First-principles data

According to LC-ωPBE, SrSnO3 (strontium tin oxide) (Imma, No. 74) (at p = 5 GPa) has a calculated bandgap energy of 9.4 eV. Measurements on SrSnO3 (perovskite, Pnma) at ambient pressure find an optical gap of 4.06 eV.
According to r²SCAN, Cd5FeZr6 (Immm, No. 71) (at p = 4 GPa) has a longest Zr–neighbour distance in the first coordination sphere of 3.221 angstrom and a ΔV/V_0 of -3.514 %.
According to r²SCAN, CaMnO8STe (P3m1, No. 156) has a net magnetic moment μ of 0.4 μB per atom.
According to PBEsol+SOC, InMnRh2 (P4/mmm, No. 123) (parallel spins) has a largest on-site spin moment of 3.526 Bohr magnetons and a maximum on-site orbital magnetic moment (absolute value) of 0.025 Bohr magnetons.
According to PBEsol, CaHMgP (R-3m, No. 166) has a volume of 18 Å³ per atom.
At the rev-vdW-DF2 level, S2SeTeZn4 (P3m1, No. 156) (-1% axial strain in the [0001] direction) (remark: doubtful: the gap is so narrow that the bands may be inverted) shows a conduction-band effective mass of 0.11 m0.
According to PBEsol+SOC, Pt4Se8Te2Zr (P3m1, No. 156) has a calculated bandgap energy of 0.0 eV.
According to PBEsol, C15b Cu4MgSn (-1.5% axial strain in the [001] direction) has a volume of 14 Å³ per atom.
According to Stillinger-Weber (force field), HgSe3TeZn3 (P3m1, No. 156) has an incompressibility of 67 GPa.
At the HSE06 level, Nb3Se4 (P63/m, No. 176) shows a near-Fermi-level density of states (DOS, window half-width ≈ 0.4 eV) of 0.306 states/eV per atom.
According to CAM-B3LYP, InK2O4Sc (P-6m2, No. 187) has a calculated E_g (direct) of 7.053 eV.
According to SevenNet-l3i5 (machine-learned potential), F2GaMoO (P4/mmm, No. 123) has an elastic constant C11 of 148.8 GPa, an elastic constant C12 of 32.77 GPa, an elastic constant C13 of 64.30 GPa, an elastic constant C33 of 255.5 GPa and an elastic constant C44 of 13.33 GPa.
According to HSE06, CrCu5 (Cm) has a volume of 13 Å³ per atom.
According to r²SCAN, Co6GeMn5 (Immm, No. 71) (-2% axial strain in the [001] direction) has a volume of 11 Å³ per atom.
At the HISS+SOC level, AgCoSn6 (R-3, No. 148) shows a calculated bandgap energy of 0.0 eV.
At the SCAN level, Na2PtC6N6 (P-31m) (+1.5% biaxial strain in the (0001) plane) shows a calculated E_g (direct) of 6.201 eV.